## isolated neutral N–Cr atom pair, spin treatment: unrestricted, state: lowest found
scalar-relativistic LDA results
remark: unlike r2SCAN's
net number of unpaired spins at a separation of 0.6 Å: 1

## isolated neutral Se–La atom pair, spin treatment: unrestricted, state: lowest found
scalar-relativistic r2SCAN results
net number of unpaired spins at a separation of 1.3 Å: 3
net number of unpaired spins at a separation of 1.4 Å: 3
net number of unpaired spins at a separation of 1.8 Å: 1
net number of unpaired spins at a separation of 2 Å: 1
net number of unpaired spins at a separation of 2.2 Å: 1

## isolated neutral Be–Mo atom pair, spin treatment: unrestricted, state: lowest found
scalar-relativistic r2SCAN results
net number of unpaired spins at a separation of 0.1 Å: 2
net number of unpaired spins at a separation of 0.125 Å: 2
net number of unpaired spins at a separation of 0.15 Å: 2
net number of unpaired spins at a separation of 0.2 Å: 2
net number of unpaired spins at a separation of 0.25 Å: 2
net number of unpaired spins at a separation of 0.3 Å: 2

## isolated neutral Be–Ba atom pair, spin treatment: unrestricted, state: lowest found
scalar-relativistic CCSD(T) results
remark: unlike r2SCAN's
net number of unpaired spins at a separation of 0.2 Å: 2

## isolated neutral O–Kr atom pair, spin treatment: unrestricted, state: lowest found
scalar-relativistic LDA results
remark: unlike r2SCAN's
net number of unpaired spins at a separation of 0.5 Å: 0.00
net number of unpaired spins at a separation of 2 Å: 0.00

## an isolated pair of neutral Kr and Lu atoms, lowest electronic state found, spin-unrestricted
scalar-relativistic Hartree-Fock results
remark: unlike r2SCAN's
net number of unpaired spins at a separation of 1.1 Å: 5

## isolated neutral Cr–Bi atom pair, spin treatment: unrestricted, state: lowest found
scalar-relativistic LDA results
remark: unlike r2SCAN's
net number of unpaired spins at a separation of 0.3 Å: 1
net number of unpaired spins at a separation of 1.2 Å: 1
net number of unpaired spins at a separation of 1.3 Å: 1
net number of unpaired spins at a separation of 1.4 Å: 3
net number of unpaired spins at a separation of 1.5 Å: 3
net number of unpaired spins at a separation of 1.6 Å: 3

## isolated neutral Sc–Y atom pair, spin treatment: unrestricted, state: lowest found
scalar-relativistic r2SCAN results
net number of unpaired spins at a separation of 0.6 Å: 2
net number of unpaired spins at a separation of 0.7 Å: 0.00
net number of unpaired spins at a separation of 0.8 Å: 2
net number of unpaired spins at a separation of 0.9 Å: 2
net number of unpaired spins at a separation of 1 Å: 4
net number of unpaired spins at a separation of 1.1 Å: 4

## isolated neutral Br–Re atom pair, spin treatment: unrestricted, state: lowest found
scalar-relativistic Hartree-Fock results
remark: unlike r2SCAN's
net number of unpaired spins at a separation of 1.1 Å: 2
net number of unpaired spins at a separation of 1.4 Å: 4
net number of unpaired spins at a separation of 1.5 Å: 4
net number of unpaired spins at a separation of 2 Å: 6
net number of unpaired spins at a separation of 2.2 Å: 6

## an isolated pair of neutral Xe and Cs atoms, lowest electronic state found, spin-unrestricted
scalar-relativistic r2SCAN results
net number of unpaired spins at a separation of 1.5 Å: 3
net number of unpaired spins at a separation of 1.6 Å: 3
net number of unpaired spins at a separation of 1.8 Å: 1
net number of unpaired spins at a separation of 2 Å: 1
net number of unpaired spins at a separation of 2.2 Å: 1
net number of unpaired spins at a separation of 2.4 Å: 1

## isolated neutral Mo–Pt atom pair, spin treatment: unrestricted, state: lowest found
scalar-relativistic r2SCAN results
net number of unpaired spins at a separation of 1.4 Å: 2
net number of unpaired spins at a separation of 1.5 Å: 2
net number of unpaired spins at a separation of 1.6 Å: 2
net number of unpaired spins at a separation of 1.8 Å: 4
net number of unpaired spins at a separation of 2 Å: 4
net number of unpaired spins at a separation of 2.2 Å: 4

## isolated neutral Al–Kr atom pair, spin treatment: unrestricted, state: lowest found
scalar-relativistic r2SCAN results
net number of unpaired spins at a separation of 0.2 Å: 1
net number of unpaired spins at a separation of 0.25 Å: 1
net number of unpaired spins at a separation of 0.3 Å: 5
net number of unpaired spins at a separation of 0.35 Å: 3
net number of unpaired spins at a separation of 0.4 Å: 3
net number of unpaired spins at a separation of 0.45 Å: 3

## an isolated pair of neutral Se and Pb atoms, lowest electronic state found, spin-unrestricted
scalar-relativistic r2SCAN results
net number of unpaired spins at a separation of 0.35 Å: 0.00
net number of unpaired spins at a separation of 0.4 Å: 2
net number of unpaired spins at a separation of 0.45 Å: 2
net number of unpaired spins at a separation of 0.6 Å: 2
net number of unpaired spins at a separation of 0.7 Å: 0.00
net number of unpaired spins at a separation of 0.8 Å: 0.00

## isolated neutral Nb–Ir atom pair, spin treatment: unrestricted, state: lowest found
scalar-relativistic CCSD(T) results
remark: unlike r2SCAN's
net number of unpaired spins at a separation of 0.6 Å: 2
net number of unpaired spins at a separation of 1.2 Å: 2

## an isolated pair of neutral Fe and Br atoms, lowest electronic state found, spin-unrestricted
scalar-relativistic CCSD(T) results
remark: unlike r2SCAN's
net number of unpaired spins at a separation of 0.4 Å: 1
net number of unpaired spins at a separation of 1 Å: 1

## isolated neutral Y–Mo atom pair, spin treatment: unrestricted, state: lowest found
scalar-relativistic LDA results
remark: unlike r2SCAN's
net number of unpaired spins at a separation of 0.35 Å: 3

## isolated neutral B–Cr atom pair, spin treatment: unrestricted, state: lowest found
scalar-relativistic Hartree-Fock results
remark: unlike r2SCAN's
net number of unpaired spins at a separation of 0.45 Å: 3
net number of unpaired spins at a separation of 0.5 Å: 3

## isolated neutral Ne–Zr atom pair, spin treatment: unrestricted, state: lowest found
scalar-relativistic r2SCAN results
remark: spin-contaminated, so the true ground state's may differ
net number of unpaired spins at a separation of 1.8 Å: 2

## isolated neutral B–Mg atom pair, spin treatment: unrestricted, state: lowest found
scalar-relativistic r2SCAN results
net number of unpaired spins at a separation of 1.3 Å: 3
net number of unpaired spins at a separation of 1.4 Å: 3
net number of unpaired spins at a separation of 1.5 Å: 3
net number of unpaired spins at a separation of 1.6 Å: 3
net number of unpaired spins at a separation of 1.8 Å: 3

## isolated neutral K–Mo atom pair, spin treatment: unrestricted, state: lowest found
scalar-relativistic ωB97M-V results
remark: unlike r2SCAN's
net number of unpaired spins at a separation of 1 Å: 1
net number of unpaired spins at a separation of 1.8 Å: 3

## an isolated pair of neutral O and Bi atoms, lowest electronic state found, spin-unrestricted
scalar-relativistic r2SCAN results
net number of unpaired spins at a separation of 0.5 Å: 3
net number of unpaired spins at a separation of 0.6 Å: 3
net number of unpaired spins at a separation of 0.7 Å: 1
net number of unpaired spins at a separation of 0.8 Å: 1
net number of unpaired spins at a separation of 0.9 Å: 3
net number of unpaired spins at a separation of 1 Å: 3

## isolated neutral Co–Kr atom pair, spin treatment: unrestricted, state: lowest found
scalar-relativistic Hartree-Fock results
remark: unlike r2SCAN's
net number of unpaired spins at a separation of 1.5 Å: 3
net number of unpaired spins at a separation of 1.6 Å: 3
net number of unpaired spins at a separation of 1.8 Å: 3

## isolated neutral Mg–Hg atom pair, spin treatment: unrestricted, state: lowest found
scalar-relativistic ωB97M-V results
remark: unlike r2SCAN's
net number of unpaired spins at a separation of 0.8 Å: 0.00
net number of unpaired spins at a separation of 1.4 Å: 0.00
net number of unpaired spins at a separation of 1.5 Å: 0.00

## an isolated pair of neutral Zn and Y atoms, lowest electronic state found, spin-unrestricted
scalar-relativistic MP2 results
remark: unlike r2SCAN's
net number of unpaired spins at a separation of 2.6 Å: 1